Calculated properties

Within transition-state theory on rev-vdW-DF2//r2SCAN+rVV10 (no better than guessing on published processes), the initial uptake of AlCl3 after the inhibitor butanethiol (100 Pa; a layer with a one-molecule gap in each cell wherever it stays) on clean Cu(111) vs. SiOCH modelled as methylated a-SiO2 with 2.8 Si-CH3/nm² and 1.4 OH/nm² (P_prec = 10 Pa) (remark: this method missed its lab check on sticking probabilities; first steps on ideal surfaces, not a film's selectivity; one patch of a glass that a learned potential made; the limits are for a further step that takes 1 s or no time; the slab may have a lower form; this approach missed its lab check on selectivity; uptake on Cu(111) is rough) is found to have a lower limit of log10 of the uptake rate on Cu(111) over that on SiOCH (150 °C) of -7.5, a lower limit of log10 of the uptake rate on Cu(111) over that on SiOCH (250 °C) of -9.2, a upper limit of log10 of the uptake rate on Cu(111) over that on SiOCH (150 °C) of -4.2 and a upper limit of log10 of the uptake rate on Cu(111) over that on SiOCH (250 °C) of -4.1.